MACE-MPA-0 (machine-learned potential) run on orthorhombic Fe2 Ni4 Pd1 Pt1 (Pmm2), m/n superlattice, m = 1, n = 1 finished: modulus of rigidity (Hill average) = 90.69 GPa, Hill-averaged Young's modulus = 236.3 GPa, highest zone-center phonon frequency of the computed cell = 246.9 cm-1, ν_VRH = 0.303, longitudinal sound speed in the polycrystalline material = 5.453 km s⁻¹, transverse sound velocity v_t of the polycrystalline aggregate = 2.901 km s⁻¹
PBEsol run on tetragonal Al4 As1 P2 Sb1 (I-4) (remark: doubtful) finished: m_e* = 0.25 m_0
vdW-DF2 run on tetragonal As1 Rh1 Y1 (I41md) finished: mean atomic volume = 22.0 A^3/atom
PBE+D3 run on Bi1 Sb1 Te3, 2D slab (remark: doubtful: it includes the strain energy of another functional's geometry) finished: E_f = -0.11 eV per atom
MACE-MPA-0 (machine-learned potential) run on orthorhombic Ge1 Hf1 Si1 V1 (Pmm2) (remark: doubtful: it relaxed to a cell whose proportions differ from the given one's by over 8%) finished: mean atomic volume = 16.5 A^3/atom
PET-OMat-S (machine-learned potential) run on Ga3AlP2SbAs (Pm), 2 + 2 superlattice finished: E_f = -0.31 eV per atom
PBE+D3(BJ) run on Br1 Hf2 I1 N2, 2D slab, two monolayers stacked with a 180° twist, iodine above nitrogen finished: binding energy per unit area between the two layers = 0.329 J m⁻²
PET-MAD-S 1.6+D3(BJ) (machine-learned potential) run on Bi1 Sb1 Se2 Te1, 2D slab, two monolayers stacked with a 180° twist, selenium above antimony finished: binding energy per unit area between the two layers = 0.336 J m⁻²